Computed values

We ran r2SCAN + Landauer transport on Mo at the Σ5 [001] symmetric tilt grain boundary with (310) boundary plane in fcc Ir (dopant on Ir site, 1.07 dopant atoms/nm²) (remark: this method missed its lab check on pure metals' clean boundaries; may not be converged) and found that its segregation-induced change in GB specific resistance is 0.042 fΩ m², its resistance–area product (RA) is 0.831 fΩ m², its mean probability of electron backscattering at the interface is 62.9 % and its area-normalised Landauer conductance, G/A is 0.7576 ×10¹⁵ S/m².

We ran LAK + Landauer transport on interstitial oxygen at the 48.9° (1 -4 0)/(-10 -2 7) asymmetric Σ51 grain boundary in bcc Mo (site no. 102 of 121 in order of increasing energy from a machine-learning potential, 0.81 solutes per nm²) (remark: the same calculation in r2SCAN missed its lab check on pure metals' clean boundaries) and found that its segregation-induced change in GB specific resistance is 0.056 fΩ m², its resistance–area product (RA) is 1.12 fΩ m², its mean electron reflectivity seen from the (1 -4 0) grain is 57.7 %, its mean electron reflectivity seen from the (-10 -2 7) grain is 55.7 % and its area-normalised Landauer conductance, G/A is 0.5055 ×10¹⁵ S/m².

When a CsCl-type RuAl bicrystal with Sn-for-Ru substitution at its Σ5 (310)[001] symmetric tilt boundary (3.55 solute atoms/nm²) is calculated with LAK + Landauer transport (remark: the same calculation in r2SCAN missed its lab check on pure metals' clean boundaries; may not be converged), the segregation-induced change in GB specific resistance is 0.14 fΩ m², the resistance–area product (RA) is 2.71 fΩ m², the mean probability of electron backscattering at the interface is 77.9 % and the area-normalised Landauer conductance, G/A is 0.2879 ×10¹⁵ S/m².

When Si substituting for Sc at the Σ11 (113)[1-10] symmetric tilt grain boundary in L12 Al3Sc (0.9 solute atoms/nm²) is calculated with r2SCAN + Landauer transport (remark: this method missed its lab check on pure metals' clean boundaries; may not be converged), the segregation-induced change in GB specific resistance is -0.3 fΩ m², the resistance–area product (RA) is 1.44 fΩ m², the mean probability of electron backscattering at the interface is 45.2 % and the area-normalised Landauer conductance, G/A is 0.3135 ×10¹⁵ S/m².

When S solute at the fcc Rh Σ3 (111)[1-10] STGB (coherent twin) (dopant on Rh site, 5.33 dopant atoms/nm²) is calculated with PBEsol + Landauer transport (remark: the same calculation in r2SCAN missed its lab check on pure metals' clean boundaries; may not be converged), the segregation-induced change in GB specific resistance is 0.384 fΩ m², the resistance–area product (RA) is 0.462 fΩ m², the mean probability of electron backscattering at the interface is 50.5 % and the area-normalised Landauer conductance, G/A is 1.092 ×10¹⁵ S/m².

When Cu at the (10-13)[1-210] symmetric tilt boundary in hexagonal close-packed Ru (dopant on Ru site, 4.5 dopant atoms/nm²) is calculated with LAK + Landauer transport (remark: the same calculation in r2SCAN missed its lab check on pure metals' clean boundaries; may not be converged), the segregation-induced change in GB specific resistance is 0.176 fΩ m², the resistance–area product (RA) is 0.494 fΩ m², the mean probability of electron backscattering at the interface is 46.6 % and the area-normalised Landauer conductance, G/A is 0.9431 ×10¹⁵ S/m².

When the CsCl-type NiAl Σ3 (111)[1-10] symmetric tilt boundary with Si replacing Ni (7.04 solute atoms/nm²) is calculated with LAK + Landauer transport (remark: the same calculation in r2SCAN missed its lab check on pure metals' clean boundaries; may not be converged), the segregation-induced change in GB specific resistance is 1.12 fΩ m², the resistance–area product (RA) is 1.83 fΩ m², the mean probability of electron backscattering at the interface is 66.4 % and the area-normalised Landauer conductance, G/A is 0.3618 ×10¹⁵ S/m².

When O solute at the Σ13(431)[-111] symmetric tilt grain boundary of fcc Cu (dopant on Cu site, 3.07 dopant atoms/nm²) is calculated with r2SCAN + Landauer transport (remark: this method missed its lab check on pure metals' clean boundaries; may not be converged), the segregation-induced change in GB specific resistance is 0.477 fΩ m², the resistance–area product (RA) is 0.618 fΩ m², the mean probability of electron backscattering at the interface is 41.7 % and the area-normalised Landauer conductance, G/A is 0.6740 ×10¹⁵ S/m².